Calculated properties

Formula, Space group, Method, Mean atomic volume [Å³/atom]
Pd2Au, "Cmcm, no. 63", DFT-PBEsol, 15.3